First-principles data

Q: What does SG4 give for L12 Pt3Ag (space group Pm-3m)?
A: The lowest optical phonon at the zone centre (negative if imaginary) is 127.4 cm⁻¹.

Q: What does PET-MAD-S 1.6 (machine-learned potential) give for B20 nickel monosilicide (uniaxial strain ∥ [001]: -2.4%)?
A: The lowest optical phonon at the zone centre (negative if imaginary) is 96.42 cm⁻¹.

Q: What does r2SCAN give for TaMo6 (space group R-3m, No. 166) ((0001) in-plane biaxial strain of -2%)?
A: The lowest optical phonon at the zone centre (negative if imaginary) is 157.7 cm⁻¹.

Task: estimate the r2SCAN+D3(BJ)-ATM result for AgGaSe2O8 (space group C2/m, No. 12) ((001) in-plane biaxial strain of -2%).
Answer: lowest optical phonon at the zone centre (negative if imaginary) 53.89 cm⁻¹, mean electronic relative permittivity 3.333 and long-wavelength refractive index (mean over directions) 1.826